Calculated properties

the aqueous cleavage of the Al-O bond of Al(OH)2(H2O)-OAl(OH)2(H2O) (a cluster model of Al2O3) by HO2⁻ (keeping its O-O bond), 3 further explicit waters, etchant at 1 mol/L, a path on which the metal first binds the new group
functional: ωB97M-V/SMD//B3LYP-D4
remark: this method missed its lab check; includes the metal's uptake of water; the metal may hold too few waters; forms with a further bridge, which can be much lower, were left out
fourth transition-state free energy with respect to infinitely separated reactants (aluminum–oxygen bond cleavage, 25 °C): -17.7 kJ mol⁻¹
ΔG of the product complex vs. separated reactants (25 °C): -40.0 kJ mol⁻¹

Si–O bond cleavage in SiF3-OSi(OH)3 (a cluster model of SiO2) by H3PO4 in aqueous solution, 4 further explicit waters, etchant at 1 mol/L, associative path
functional: LC-ωPBE-D3(BJ)/SMD//B3LYP-D4
remark: this method missed its lab check; in ωB97M-V/SMD it lies below a neighboring minimum, so is no barrier from that side
relative Gibbs energy of TS4 (hydrogen transfer, 25 °C, separated reactants taken as zero): 27.3 kJ mol⁻¹

W–O bond cleavage in WO2(OH)-OWO2OH (a cluster model of WO3) by H3PO4 in aqueous solution, 4 further explicit waters, etchant at 1 mol/L, a path on which the metal first binds the new group
functional: r2SCAN-D4/SMD//B3LYP-D4
remark: this method missed its lab check; includes the metal's uptake of water; the metal may hold too few waters; forms with a further bridge, which can be much lower, were left out
fourth transition-state free energy with respect to infinitely separated reactants (tungsten–oxygen bond cleavage, 25 °C): -13.6 kJ mol⁻¹
ΔG of the product complex vs. separated reactants (25 °C): -36.8 kJ mol⁻¹

Ge-O bond breaking by F⁻(aq) in GeO modeled as a Ge(OH)-OGeOH cluster, 3 further explicit waters, etchant at 1 mol/L, associative path
functional: ωB97M-V/SMD//B3LYP-D4
remark: this method missed its lab check
Gibbs energy of the fourth transition state relative to the separated reactants (Ge-F forms and Ge-O breaks, 25 °C): 40.9 kJ/mol
ΔG of the product complex vs. separated reactants (25 °C): -20.6 kJ mol⁻¹